DFT results

## Ba2MnZn2As2O2 [I4/mmm], (101) face, outermost layer MnO, subsurface As
r²SCAN results
work function: 3.07 eV

## CdZnSe2 [Pmn21], (010) surface, ending in Zn over Se and, on the other side, ending in CdSe over CdSe
r²SCAN+rVV10 results
mean surface energy: 0.48 J/m²
filled surface states above valence top: 0.12 eV
mean tensile surface stress averaged over directions: 0.2 N/m

## Ba5SrO6 [C2/m], thulium at the strontium position
HSE results
remark: 4f levels left out
transition level above valence band (+1/0): 3.48 eV
transition level below conduction band (+1/0): 0.00 eV

## AgIrSbO6 [P-31c], (10-10) face, outermost layer half a layer of Ag2O4, subsurface IrSb
r²SCAN results
surface energy: 1.06 J/m²

## zinc selenide, hydrogen interstitial neighboring the hydrogen interstitial
HSE results
net spin moment (charge +2): 0 μB
net spin moment (charge 0): 0 μB

## hexagonal silver nickelate [P63/mmc]
r²SCAN results
magnetisation: 0.26 T
spin polarisation at Fermi level: 100 %

## ZnS1−xOx (x = 0.067) [P63mc], randomly substituted solid solution
HSE results
calculated band gap with spin-orbit coupling: 2.97 eV
calculated gap bowing: 6.24 eV

## ZrRuSi [P-62m], (11-21) face, outermost layer RuSi, subsurface Zr
r²SCAN results
work function: 4.48 eV

## Ca9CdO10 [C2/m], chlorine at the oxygen position, site 8j at 0.25 0.1 0.25, in the growth that favours it most
r²SCAN with HSE06 band edges results
remark: further charges may be stable
formation energy with Fermi level in mid gap: 1.79 eV

## SrPtZn [Pnma], (001) face, outermost layer Sr, subsurface Pt
r²SCAN results
surface energy: 0.89 J/m²

## ThPb3 [Pm-3m], neutral vacancy on the thorium sublattice, Th-rich
r²SCAN results
formation energy: 1.48 eV

## Ba2Bi2O7 [Imma], oxygen interstitial
HSE results
transition level above valence band (+2/+1): 0.11 eV
transition level below conduction band (+2/+1): 1.32 eV
transition level above valence band (+1/0): 0.99 eV
transition level below conduction band (+1/0): 0.44 eV

## arsenopyrite-type RhP2 [P21/c], O on P's site, site 4e at 0.34 0.62 0.13
r²SCAN with HSE06 band edges results
remark: further charges may be stable
emission width at 300 K (hole capture at charge 0): 0.18 eV

## Sr2Cu2CoO2S2 [I4/mmm], (103) face, outermost layer half a layer of OS2, subsurface Cu, from the bulk band edges
r²SCAN results
electron affinity: 3.00 eV

## P2O5 [Fdd2], N on O's site, site 16b at 0.07 0.36 0.47
HSE results
transition level above valence band (0/-1): 2.50 eV
transition level below conduction band (0/-1): 5.12 eV

## GeSb4Se7 [P-3m1], (0001) surface, ending in Se over Sb, Se and Ge, from the bulk band edges
HSE results
ionization potential: 5.11 eV

## K2OsCOBr5 [Pnma], (001) face, outermost layer O, subsurface Br, C, Br, Br and 2 K, from the bulk band edges
r²SCAN+rVV10 results
ionization potential: 6.47 eV

## α-Al2O3 [R-3c], C on Al's site next to C on O's site
HSE results
remark: the host may rearrange around C_Al–C_O(+7); C_Al–C_O(+7) may not be converged; a level of C_Al–C_O may be missing
net spin moment (charge +7): 0 μB

## ReO3-type scandium fluoride, (110) face, outermost layer half a layer of F, subsurface ScF
r²SCAN results
outer atoms move out from slab middle (F): 0.23 Å

## GaCrSnO6 [P42nm]
r²SCAN results
sizes of spin moments (with spin-orbit coupling, Cr): 1.02 μB

## Ag2ZnSnS4 [I-42m], Li on Zn's site, in the growth that favours it most
r²SCAN with HSE06 band edges results
formation energy with Fermi level at valence band top (charge +1): 1.10 eV
formation energy with Fermi level at valence band top (charge 0): 0.81 eV
formation energy with Fermi level at valence band top (charge -1): 0.90 eV

## Li4TaNb3O12 [R3], vacancy on the oxygen sublattice, site 9b at 0.01 0.38 0.47
HSE results
remark: further charges may be stable
zero phonon line (hole capture at charge +1): 4.12 eV
relaxation energy (hole capture at charge +1): 1.11 eV
mean phonon energy (hole capture at charge +1): 72 meV
lower bound on the Huang Rhys factor (hole capture at charge +1): 15.3
classical barrier to nonradiative capture (hole capture at charge +1): 2.05 eV
emission peak if radiative (hole capture at charge +1): 3.01 eV

## 4H-zinc sulfide, indium at the zinc position, site 2a at 0 0 0, in the growth that favours it most
r²SCAN with HSE06 band edges results
remark: further charges may be stable
formation energy with Fermi level at valence band top (charge +1): -1.49 eV
formation energy with Fermi level at valence band top (charge -1): 4.66 eV

## AgCu2TeO6 [C2/c], neutral vacancy on the copper sublattice, Cu-rich
r²SCAN results
formation energy: 3.01 eV

## Ti3Ni4Sb4 [I-42m], (001) surface, ending in half a plane of Ni over Sb, from the bulk band edges
HSE results
electron affinity: 3.60 eV

## LaAu [Cmcm], (001) face, outermost layer LaAu, subsurface LaAu
r²SCAN results
tensile surface stress averaged over directions: 1.0 N/m

## SnGeS3 [P21/c], F on S's site, site 4e at 0.05 0.68 0.92, in the growth that favours it most
r²SCAN+rVV10 with HSE06 band edges results
formation energy with Fermi level at valence band top (charge +1): -0.19 eV
formation energy with Fermi level at valence band top (charge -1): 1.62 eV

## L12 scandium trialuminide [Pm-3m], (111) face, outermost layer ScAl3, subsurface ScAl3
r²SCAN results
tensile surface stress averaged over directions: 1.4 N/m

## gallium arsenide, tin at the gallium position neighboring oxygen at the arsenic position
HSE results
remark: the host may rearrange around O_As(-1)
binding energy (positive if they attract) (O_As(-1) + Sn_Ga(+1) → O_As–Sn_Ga(0)): 1.17 eV

## LaSc(PO4)2 [P-3m1], (01-12) face, outermost layer 2 O, subsurface O, from the bulk band edges
HSE results
electron affinity: 3.02 eV

## CdTe [F-43m], Br migration by the interstitial mechanism, zinc-blende, charge +1
HSE results
migration barrier (in all three dimensions): 0.54 eV

## HgCdTe2 [Pmn21], Hg vacancy
HSE results
remark: further charges may be stable
transition level above valence band (+2/0): 0.07 eV
transition level below conduction band (+2/0): 0.65 eV
transition level above valence band (0/-2): 0.38 eV
transition level below conduction band (0/-2): 0.34 eV